## amorphous 5:1:6 indium-gallium-zinc oxide, O atom (neighbours Ga at 1.87 Å (which has 4 O), Zn at 2.01 Å (4 O), Zn at 2.01 Å (3 O), Zn at 2.02 Å (4 O); 2.73 Å from the defect) at interstitial H (charge -1; as H on metal; nearest metals Zn at 1.6 Å, In at 2.6 Å, Zn at 2.7 Å, Ga at 3.1 Å and Zn at 3.1 Å)
r²SCAN results
remark: not checked against measurements; a learned potential made the glass; usually not the lowest form at this charge; includes a lasting rearrangement of the glass; without the cell's charged background, about 0.2 eV higher per unit of positive charge; with the core hole its sign may differ
O 1s XPS binding energy shift (initial-state approximation) referenced to the mean of all O sites in the defect-free film: 0.51 eV
initial-state chemical shift of the O 1s XPS binding energy from the same atom's defect-free value: 0.59 eV

## aminated monoclinic HfO2(001), with 3.8 bridging NH2 and 3.8 bridging OH per nm², P atom (bonded to 3 H, and to Hf of the surface) of intact adsorbed PH3, coverage 0.95 per nm²
r2SCAN+rVV10 results
remark: the surface is metastable, as it has a lower form
P-H bond length (min): 1.41 Å
maximum P–H bond length: 1.42 Å
r(P_ads–Hf_surf): 2.98 Å
vertical position with respect to the top non-H surface atom prior to adsorption: 1.4 Å

## amorphous oxide of In and Zn in the atomic ratio 1:3, Zn atom (bonded to 4 O; 2.80 Å from the defect) at an O vacancy holding one H (charge -1; as H on metal; the missing O was bonded to 1 In and 3 Zn; nearest metals Zn at 1.3 Å, In at 2.0 Å, Zn at 2.1 Å, Zn at 2.3 Å and Zn at 3.1 Å)
r²SCAN results
remark: not checked against measurements; a learned potential made the glass; it may ionize in a larger cell; metals trap two of the electrons, and in HSE06 such forms are almost never as stable as charge +1; without the cell's charged background, about 0.2 eV higher per unit of positive charge; with the core hole its sign may differ
Zn 1s XPS binding energy shift (initial-state approximation) referenced to the mean of all Zn sites in the defect-free film: 0.03 eV
initial-state chemical shift of the Zn 1s XPS binding energy from the same atom's defect-free value: 0.09 eV

## Sb on B's site beside an adatom of H in free-standing monolayer h-BN
rev-vdW-DF2 results
remark: the conduction band edge is a weakly bound state; such values missed their lab check
donor ionization energy (1+/0): 3.51 eV
E_CBM - E(0/1-): 0.83 eV